Computed values

With r2SCAN+rVV10, we obtain for an Ir_Mg center in ordered Mg₀.₅Zn₀.₅Se [P4̄m2] (chemically ordered alloy) a shortest Ir–Se bond length, q = -1 of 2.47 Å and a Δr(Ir) from the lattice site, q = -1 of 0.41 Å.